DFT results

With r2SCAN+rVV10, we obtain for the reaction HfCp2Me2 → C12H15Hf* + H* (by C-H scission; HfCp2Me2 = bis(cyclopentadienyl)dimethylhafnium) on clean ruthenium (0001) surface (cell footprint 1.01 nm²) a net Bader charge of the reacting C atom at the TS of -0.35 e and a net Bader charge of the reacting H atom at the TS of -0.02 e.